Within PET-OMAD-S (machine-learned potential), Pb2SSe (P4/mmm) is found to have a volume of 27.1 Å³ per atom.
A sheet of 3R-MoSe2 (R3m) (4 layers) was studied in LDA, where its mean electron mass equals 0.65 electron masses.
Within LDA, trigonal InGaAlN3 (11-20) (P3m1) (4.9 Å thick film) is found to have an electron affinity of 4.79 eV.
Within PBEsol, bismuth at the germanium position (site 4 of 4) in orthorhombic SnSi5Ge6 (Pmm2) (substituted fraction x = 1/12) is found to have a lattice constant a of 3.990 Å, a lattice constant b of 12.31 Å, a lattice constant c of 5.604 Å, a mean distance from the doped site to its 4 nearest neighbours of 2.762 Å and a change in volume per atom of 2.997 %.